{"compound": "CsHgLaTe₃", "space_group": "Cmcm", "method": "HSE", "computed minimum direct band gap [eV]": 1.83, "computed band gap including spin-orbit coupling [eV]": 1.58}
{"compound": "AgBa₂O₄Sc", "space_group": "P4/mmm", "method": "HSE", "computed minimum direct band gap [eV]": 3.30}
{"compound": "CeO₃Sr", "space_group": "R3c", "method": "HSE", "computed minimum direct band gap [eV]": 4.18}
{"compound": "double perovskite La₂NaO₆Ru", "method": "HSE", "computed minimum direct band gap [eV]": 2.82}
{"compound": "AuPS4", "space_group": "P-1", "method": "HSE", "computed minimum direct band gap [eV]": 2.24, "computed band gap including spin-orbit coupling [eV]": 1.81}
{"compound": "HgMg₂Se₅Zn₂", "space_group": "I4̄m2", "method": "HSE", "computed minimum direct band gap [eV]": 2.04}
{"compound": "BeTe₄Zn₃", "space_group": "P4̄3m", "method": "HSE", "computed minimum direct band gap [eV]": 2.73, "computed band gap including spin-orbit coupling [eV]": 2.42}
{"compound": "Ag₂GeS₂Se", "space_group": "Cmc2₁", "method": "HSE", "computed minimum direct band gap [eV]": 1.45}